Calculated properties

HSE06 ΔSCF on r²SCAN+rVV10 geometries predicts that a surface Zn atom (bonded to 2 F and 2 O, and to Cl of the adsorbate; 1.2 Å below the adsorbate-free surface's top heavy atom) beside reacted AlCl3 (split into AlCl2 (on F and O) and Cl (on Zn)) on fluorinated ZnO(10-10) surface of wurtzite, 11.9 F per nm² (coverage 0.75 per nm²) (remark: its lab check passed, but had no case like this; the surface is metastable, as it has a lower form; its calibration, in a metal, may not carry over; other products may be lower) has a core-level Zn 2p3/2 binding energy (from the vacuum level of the adsorbate-free surface, calibrated to one measured line) of 1028.58 eV. HSE06 ΔSCF on r²SCAN+rVV10 geometries predicts that a surface Zn atom (bonded to 3 S, and to O of the adsorbate; 0.3 Å below the adsorbate-free surface's top heavy atom; one of 2 alike) beside intact adsorbed MoO2Cl2 on bare zinc-blende ZnS(110) (coverage 0.82 per nm²) (remark: its lab check passed, but had no case like this; its calibration, in a metal, may not carry over) has a core-level Zn 2p3/2 binding energy (from the vacuum level of the adsorbate-free surface, calibrated to one measured line) of 1027.23 eV.